Calculated properties

## Ta2WTiC4 (I-4m2)
PET-MAD-S 1.6 (machine-learned potential) results
formation energy: -0.6 eV/atom

## LaIrIn4 (Pmma)
vdW-DF-C09 results
remark: doubtful: it includes the strain energy of another functional's geometry
formation energy: -0.4 eV/atom

## Ca5PdAg4 (P4/mmm), (110) surface, 7.6 Å film
HSE06 results
remark: doubtful: it includes the strain energy of another functional's geometry
surface energy: 0.6 J/m2

## Ca2Cu4Si3P (P4mm)
TM results
density of states within about 0.4 eV of the Fermi level: 0.266 states/eV per atom

## Sn3Se4(110) (C2/m), 3.8 Å thick
LDA results
calculated smallest direct gap: 0.491 eV

## Pb2SnSeTe2 (P1), neutral Te vacancy defect (Vac_Te) (site 2 of 4), pure-element reservoirs, 24-atom supercell
r2SCAN results
remark: doubtful: it includes the strain energy of another functional's geometry
formation energy: 2.0 eV

## ordered In0.875Ga0.125Se0.625S0.375 (Pm), 2D sheet, 1-layer
rVV10 results
cleavage energy: 0.3 J/m2

## LaYPd2 (P4/mmm), Pd-site Pt (Pt_Pd), 1/16 substitution
r2SCAN results
lattice constant a: 3.553 Å
lattice constant c: 7.272 Å
mean distance from the doped site to its 13 nearest neighbours: 3.255 Å
change in volume per atom: -0.030 %

## La3PtTe2(100) (I4/mmm), 6.7 Å thick
PET-OMat-S (machine-learned potential) results
surface energy: 0.7 J/m2

## Cr3Co(001) (Cmcm), 8.0 Å thick
PBEsol+DMFT results
largest lasting moment of a d shell in the paramagnet: 1.627 μB
largest instantaneous moment of a d shell: 2.675 μB
mass enhancement of the quasiparticles: 2.189

## Mg3GaAlN4 (Cc), Al-site Co (Co_Al), 1/4 substitution
PBEsol results
substitution energy: 4.2 eV

## D019 yttrium trialuminide, Al-site Si (Si_Al), 1/18 substitution
LAK results
remark: doubtful: it includes the strain energy of another functional's geometry
substitution energy: 0.1 eV

## La6InGe2 (P-62m)
WC results
density of states within about 0.4 eV of the Fermi level: 1.175 states/eV per atom

## CaMnIrO4 (P2/m)
r2SCAN results
formation energy: -1.9 eV/atom

## Nb5Si3 (Fmmm), Fe substituting for Si (site 1 of 3), 1 in 12
PBEsol results
density of states within about 0.4 eV of the Fermi level: 0.489 states/eV per atom
spin polarisation near the Fermi level: -6.88 %
net spin moment of the cell: 2.029 μB
largest spin moment on one atom: 1.745 μB

## tialite (aluminum titanate), Al-site Ni (Ni_Al), 12.5% Ni substitution
r²SCAN+rVV10 results
remark: doubtful: the run may have ended in a false, metastable or unconverged electronic or spin state
net spin moment of the cell: 3 μB
largest spin moment on one atom: 2.008 μB